Computed values

r²SCAN+rVV10 run on bare TiN(100) slab, reaction ZrCp(NMe2)3 → C11H22N3Zr* + H* (by C-H scission, with the H going to the surface's N; ZrCp(NMe2)3 = (cyclopentadienyl)tris(dimethylamido)zirconium), lateral cell area: 1.16 nm² (remark: crowded by its periodic images) finished: Bader charge of the reacting Ti atom at the transition state = 1.87 e, Bader charge of the reacting N atom at the transition state = -1.72 e, Bader charge of the reacting C atom at the transition state = -0.06 e, Bader charge of the reacting H atom at the transition state = 0.36 e